Simulation summary

Within r2SCAN+rVV10, tBuOH adsorbed on α-cristobalite SiO2(101) with 4.9 single silanols per nm² (coverage 0.61 per nm², intact) is found to have a shortest hydrogen bond donated by surface O-H groups, H···O distance of 1.74 angstrom, a largest Δr(C–O) upon adsorption of 0.022 angstrom and a largest Δr(O–H) upon adsorption of 0.015 angstrom.

Within r2SCAN+rVV10, Br/Si(100)-(2×1) (atomic adsorption, each dimer precovered with one OH and one H, all OH on one side of the row) (coverage 0.85 per nm²) (remark: a self-trapped state could be lower; the gap nearly closes, so it's sensitive to the cell and method) is found to have a shortest H···Br hydrogen-bond distance (surface O-H donor) of 2.26 angstrom.

BuNH2 adsorbed on hydroxylated α-Al2O3(0001), with 15.3 bridging OH per nm² (coverage 0.73 per nm², intact) was studied in r2SCAN+rVV10, where its shortest H···N hydrogen-bond distance (surface O-H donor) equals 1.90 angstrom.